With r2SCAN meta-GGA, we obtain for HfTiMnRu (F-43m) a states at the Fermi level per eV per atom of its element (Hf 5d) of 0.30, a states at the Fermi level per eV per atom of its element (Ti 3d) of 0.42, a states at the Fermi level per eV per atom of its element (Mn 3d) of 1.37 and a states at the Fermi level per eV per atom of its element (Ru 4d) of 0.29.
With r2SCAN meta-GGA, we obtain for MoMnFe2 (F-43m) an interband ε2 (0.5 eV) of 61, an interband ε2 (0.75 eV) of 55, an interband ε2 (1 eV) of 39, an interband ε2 (1.25 eV) of 35, an interband ε2 (1.5 eV) of 38 and an interband ε2 (2 eV) of 32.